DFT results

alpha-Al2O3 (R-3c), Ge on Al's site next to N on O's site, in its lowest form at each charge / HSE06 (remark: the supercell may bias an open shell's anisotropy; not checked against measurements) / ΔE_form at ε_vol = -1.5% (hydrostatic), q = +1, EF at VBM 94 meV / ΔE_form at ε_vol = +1.5% (hydrostatic), q = +1, EF at VBM -91 meV / formation enthalpy change of the defect in charge state +1 with -2% equibiaxial strain in the (001) plane, Fermi energy at the valence-band edge 277 meV / formation enthalpy change of the defect in charge state +1 with +2% equibiaxial strain in the (001) plane, Fermi energy at the valence-band edge -62 meV / change in defect formation energy at -1% strain under uniaxial stress along [100] for charge state +1, most favorable orientation, Fermi level at the VBM 38 meV / change in defect formation energy at +1% strain under uniaxial stress along [100] for charge state +1, most favorable orientation, Fermi level at the VBM -30 meV